Calculated properties

Compound & System & Functional & Remark & Result \\
\hline
amorphous mixed oxide of indium, gallium and zinc in the atomic proportions 1:3:6 & In atom (bonded to 5 O; 2.79 Å from the defect) at interstitial H (charge +1; as a hydroxyl; nearest metals Zn at 2.5 Å, In at 2.5 Å, Zn at 2.8 Å, In at 2.8 Å and Zn at 2.8 Å) & r2SCAN & such values missed their lab check, which had only other elements; a learned potential made the glass & quadrupole coupling C_Q of ¹¹⁵In 135 MHz; field-gradient asymmetry η 0.15 \\
NiAs-type IrSn & - & r2SCAN & not checked against measurements & share of the Fermi surface area (open sheets) 89 %; share of the Fermi surface area (closed electron pockets) 11 % \\
the reaction MoO(C2H5)Cl3* → MoOCl3* + C2H5* on Mo(110) & - & RPBE//rev-vdW-DF2 & this method puts whole depositions too far uphill & reaction energy (each species adsorbed separately) -0.87 eV \\
Co-doped Σ13 (431)[-111] symmetric tilt GB in fcc Cu & solute coverage 1.02 atoms/nm² & r2SCAN & this method missed its lab check; the functionals disagree on the sign & segregation energy from its most stable site in bulk Cu (negative if bound) (most stable site) -0.05 eV \\